{"compound": "SrMg2Zn2O5", "space_group": "C2/m", "method": "r2SCAN", "remark": "doubtful: the cell and its end members may not have kept one structure", "energy relative to the composition-weighted average of SrMg₄O₅ and SrZn₄O₅ in their C2/m forms [meV per atom]": -23.67}
{"compound": "SrMg3ZnO5", "space_group": "Cm", "method": "MACE-MPA-0 (machine-learned potential)", "remark": "doubtful: the cell and its end members may not have kept one structure", "energy relative to the composition-weighted average of SrMg₄O₅ and SrZn₄O₅ in their C2/m forms [meV per atom]": -14.98}
{"compound": "SrMgZn₃O₅", "space_group": "Cm, No. 8", "method": "r2SCAN", "remark": "doubtful: the cell and its end members may not have kept one structure", "energy relative to the composition-weighted average of SrMg₄O₅ and SrZn₄O₅ in their C2/m forms [meV per atom]": -12.11}